DFT results

| compound | symmetry | functional | result |
|---|---|---|---|
| Y2Rh3Sn5 | Cmc21 | DFT (r2SCAN) | mean imaginary part of the interband dielectric function from 800 to 2500 nm 26 |
| DyCo6Ge6 | P6/mmm | DFT (r2SCAN) | bare plasma frequency ω_pl 2.16 eV; square root of the mean-square Fermi velocity 3.29 ×10⁵ m/s; interconnect figure of merit ρλ 37.1 ×10⁻¹⁶ Ω m²; ω_p,min 1.70 eV; ω_p,max 2.87 eV; ρλ product along the best axis 22.3 ×10⁻¹⁶ Ω m² |
| Y5ZrAs6 | C2/m | DFT (r2SCAN) | EFG V_zz (Zr) 0.28 ×10²¹ V/m²; asymmetry parameter of the electric field gradient at Zr 0.27; abs(C_Q) for Zr 1.21 MHz; highest nuclear quadrupole resonance frequency of zirconium 0.357 MHz |
| Y3TiGa12 | P4/mmm | DFT (r2SCAN) | absorptive part of the interband relative permittivity at 3 eV 16; absorptive part of the interband relative permittivity at 5 eV 7.5 |
| Fr5TlF6 | C2/m | DFT (r2SCAN) | electron mass 7° off the c-axis 1.7 m0; electron effective mass along the b axis 2.0 m0; electron eff. mass (7° off the (100) normal) 2.6 m0 |
| double perovskite La2MgPtO6 | - | DFT (r2SCAN) | m_e* 1.90 m0 |
| RaCaGe | P4/nmm | r²SCAN + spin-orbit coupling | electronic band gap at the r2SCAN+SOC level 0.20 eV |
| CaScAg4 | Cmmm | DFT (r2SCAN) | unscreened free-electron (Drude) plasma energy 4.53 eV; smallest principal Drude plasma energy ħω_p 4.33 eV; energy of the lowest plasmon mode 7.70 eV; −Re(ε)/Im(ε) at a wavelength of 633 nm 0.14; fraction of incident sunlight absorbed by an opaque specimen 45 %; daylight transmittance of a 10 nm film 34 % |